At the HSE06 level, BaSrPbV2O8 [R3m] (remark: doubtful: the cell and its end members may not have kept one structure) shows a mixing energy relative to Ba2SrV2O8 and SrPb2V2O8 in the R-3m structure of -2.374 meV/atom.